DFT results

| Compound | Space group | experiment | Theory | Remark | Result |
|---|---|---|---|---|---|
| Lu₃SbF₁₂ | P3m1, #156 | - | hybrid DFT (HSE06) | - | computed band gap 6.04 eV |
| Co₂Mn₃CrO₈ | R3̄m, #166 | - | DFT (r2SCAN) | - | net magnetic moment 0.64 μB per atom |
| KSb₂F₁₁ | P1̄, #2 | - | DD-r²SCANH with spin-orbit coupling | - | computed band gap 10.92 eV |
| NiMo₂O₆ | P4₂/mnm, #136 | - | DFT (r2SCAN) | - | largest atomic moment 1.53 μB; magnetisation 0.24 T; lead of parallel spins over the best other order 1 meV per magnetic atom |
| Rb2NaAuF6 | Fm-3m | - | DFT (r2SCAN) | - | largest atomic moment 1.02 μB; magnetisation 0.00 T; lead of parallel spins over the best other order -6.1 meV per magnetic atom |
| SrGa2Ge4 | Cmcm | - | DFT (r2SCAN) | - | volume 22.3 Å³ per atom |
| ReO(CN) | P3m1, #156 | - | DFT (r2SCAN) | - | density 7.36 g/cm³; energy above competing phases 584 meV/atom; cohesive energy 5.75 eV/atom; states at Fermi level 0.49 per eV per atom |
| LiAlSiO₄ | I4̄, #82 | LiAlSiO4 (hexagonal scalenohedral): density = 2.64 g/cm³ | r²SCAN+D4 | - | density 2.63 g/cm³; energy above competing phases 50 meV/atom |
| La₂AuO₂F₃ | C2/m, #12 | - | hybrid DFT (HSE06) | - | computed band gap 4.89 eV |
| NaMn2SbSe | P4mm | - | DFT (r2SCAN) | - | formation energy -0.68 eV per atom |
| NiBeSi | Pnma, #62 | - | DFT (r2SCAN) | - | shear modulus 97 GPa; Young's modulus 246 GPa |
| Tl2CuNiCl6 | P4/mmm | - | DFT (r2SCAN) | - | net magnetic moment 0.02 μB per atom |
| Sm₂Ti₂O₅S₂ | I4/mmm, #139 | - | DFT (PBE) | 4f moments left out | net magnetic moment 0.00 μB per atom |
| Mn₅Co₈Ge₃ | Pm3̄m, #221 | - | DFT (r2SCAN) | - | formation energy -0.23 eV per atom |
| Gd₃Au₃Sb₄ | I4̄3d, #220 | - | r²SCAN+rVV10 | the magnetic order is undecided | net magnetic moment 0.70 μB per atom |
| CaMnTc₂O₆ | Pmn2₁, #31 | - | r²SCAN+U | - | volume 11.2 Å³ per atom |